Rh(CH2CHCH2)3* → Rh(CH2CHCH2)2* + CH2CHCH2* on Rh(111) precovered with 5.1 H atoms/nm² (lateral cell area: 1.57 nm²) was studied in rev-vdW-DF2 (remark: DFT didn't follow the whole path), where its transition-state Rh–C bond length for the bond being broken equals 2.78 Å, its ν_imag of the transition state (magnitude, slab frozen) equals 81 cm-1 and its total net Bader charge of the adsorbed species in the TS geometry equals -0.15 e.